First-principles data

ωB97M-V/SMD//B3LYP-D4 with no outer waters predicts that [CrCl$_{2}$(OH)$_{2}$(H$_{2}$O)$_{2}$]- (solvent: water) (octahedral, quartet) has a Cr–Cl Wiberg bond index of 0.44, a WBI_min(Cr–OH) of 0.60, a WBI_max(Cr–OH) of 0.62, a minimum Cr–water Wiberg bond order of 0.21 and a largest Wiberg index between chromium and any aqua ligand of 0.22.